{"compound": "nickel monoboride(130) surface", "space_group": "Cmcm", "system": "NSP calculation", "method": "r2SCAN", "surface energy [J/m^2]": 2.0}